compound, system, functional, remark, result
+2 charged peroxide defect (self-trapped holes) in amorphous InGaZnO4 with a low density of 5.24 g cm⁻³, "on atoms within a few Å of an O site at the top of the valence band, originally bonded to In at 2.06 Å, In at 2.08 Å, In at 2.09 Å, Fermi level at the conduction band minimum, against the perfect film", HSE06 (relaxed in HSE06), "a learned potential made the glass; not checked against measurements, and a related check on crystals missed; one site in one model; includes a lasting rearrangement of the glass", formation energy in charge state +2 3.25 eV
one Ir atom on a substrate-free 1T-PtS2 single layer with an isolated S vacancy in the upper atomic plane of S, -, RPBE on r2SCAN+rVV10 geometries, the same calculation in r2SCAN+rVV10 missed its lab check, depth of the deepest binding site below the free-atom energy (positive if bound) 4.18 eV; E_TS − E_free atom for penetration through the sheet -2.08 eV; energy of the lowest-energy site referenced to the adatom on the pristine sheet -1.30 eV; energy relative to an adatom on the pristine sheet at the transition state for passing through 0.80 eV
"(001)-(2×1) surface of Si, clean away from the reaction site", "reaction CH3* + H* → CH4(g) (recombinative desorption) at neighbouring atoms of two dimers in one row (Si-CH3 and Ge-H), 2.36 nm² cell", transition-state theory on HSE06-D3(BJ)//r2SCAN+rVV10, r2SCAN+rVV10 missed its lab check on barriers, log10 of k in 1/s for the activated step at a temperature of 400 °C -5.8; log10 of k in 1/s for the activated step at a temperature of 600 °C -1.5; log10 of k in 1/s for the activated step at a temperature of 800 °C 1.2; log10 of k in 1/s for the activated step at a temperature of 1000 °C 3.1
"hydroxylated α-Al2O3(0001), with 15.3 bridging OH per nm²", "reaction O-H* + SiH2Cl2 → O-SiH2Cl* + HCl (first ligand exchange), 1.37 nm² cell", transition-state theory on ωB97M-V//r2SCAN+rVV10, r2SCAN+rVV10 missed its lab check on barriers; the products lie above the transition state, "log₁₀ of the rate of crossing the barrier from the gas, per free site, in s⁻¹, at p = 1 Torr and T = 100 °C 3.1; log₁₀ of the rate of crossing the barrier from the gas, per free site, in s⁻¹, at p = 1 Torr and T = 200 °C 2.5; log₁₀ of the rate of crossing the barrier from the gas, per free site, in s⁻¹, at p = 1 Torr and T = 300 °C 2.1; log₁₀ of the rate of crossing the barrier from the gas, per free site, in s⁻¹, at p = 1 Torr and T = 400 °C 1.9; log10 of the rate constant in s⁻¹ from the adsorbed state at 100 °C 8.4; log10 of the rate constant in s⁻¹ from the adsorbed state at 200 °C 9.2"